Computed values

Crystal	Space group	Method	Remark	Bulk over shear modulus	Longitudinal sound speed [km/s]	Transverse sound speed [km/s]	Mean sound speed [km/s]	Debye temperature [K]	Minimum lattice thermal conductivity [W/(m K)]
CrThO4(IO3)2	P212121	DFT-r2SCAN	-	2.05	3.42	1.86	2.08	251	0.65
ScCl3·6H2O	P21/c	r2SCAN+rVV10	-	2.31	4.10	2.15	2.40	322	0.95
TaNb14Pt	Cmmm	DFT-r2SCAN	metallic, and in good metals electrons carry most of the heat	4.54	4.94	2.04	2.31	263	0.74
Cs2In2(Te4O10)(TeO3)2	P-1	DFT-r2SCAN	-	1.80	3.31	1.87	2.08	234	0.56
TaCrRh6	P4/mmm	DFT-r2SCAN	metallic, and in good metals electrons carry most of the heat	1.72	6.04	3.46	3.84	474	1.2
orthorhombic MnAl6	-	DFT-r2SCAN	metallic, and in good metals electrons carry most of the heat	1.32	7.35	4.52	4.98	599	1.5
SrPd6Ge4	P-6m2	DFT-r2SCAN	metallic, and in good metals electrons carry most of the heat	3.38	4.55	2.10	2.36	274	0.74
IrVTe4	Cm	r2SCAN+rVV10	metallic, and in good metals electrons carry most of the heat	2.00	2.91	1.60	1.78	181	0.39
C10H8F3LiN4O	P-1	r2SCAN+rVV10	-	2.69	3.75	1.87	2.10	289	0.89
YScAl	Cmcm	DFT-r2SCAN	metallic, and in good metals electrons carry most of the heat	1.56	5.64	3.32	3.68	379	0.82
MgV4O10·4H2O	P-1	r2SCAN+U	-	2.01	5.28	2.89	3.22	433	1.3
Ca4Sb6O19	I23	DFT-r2SCAN	-	2.26	5.92	3.13	3.49	436	1.2